Computed values

| Crystal | Space group | Case | Method | Result |
|---|---|---|---|---|
| HfNbV2O8 | C2/m | +2.4% biaxial strain in the (100) plane | GGA-PBE | atomic volume 11 Å3/atom |
| Co2RuSi | Fm-3m | on the lattice of Co2FeSi | RPBE | near-Fermi-level density of states (DOS, window half-width ≈ 0.2 eV) 1.165 states/eV per atom; average electron speed at the Fermi level 2.492 10⁵ m/s; spin polarization near E_F -51.54 %; maximum site-projected spin moment 1.353 μB |
| ordered Ge0.625Si0.375 | P3m1 | - | GFN1-xTB (tight binding) | atomic volume 23 Å3/atom |
| orthorhombic NbKO3 | - | - | MACE-MPA-0 (machine-learned potential) | ΔE (vs. P4mm phase) -1.61 meV per atom |
| BC2N | P2221 | - | GGA-PBEsol | unit cell dimension a 3.582 Å; cell parameter along the b axis 3.632 Å; c-axis lattice parameter 3.587 Å; ρ 3.475 g cm⁻³; mean nearest-neighbor separation 1.547 Å; min. N–1NN distance 1.550 Å |
| NiAuIn2 | P2/m | - | r²SCAN | near-Fermi-level density of states (DOS, window half-width ≈ 0.4 eV) 0.357 states/eV per atom |
| L10 ZnPd | - | - | PET-MAD-S 1.6 (machine-learned potential) | softest optical mode frequency at q = 0 (negative if unstable) 178.3 1/cm |
| 1T-SnSSe | - | - | PET-MAD-S 1.6+D3(BJ) (machine-learned potential) | bulk elastic modulus 38 GPa |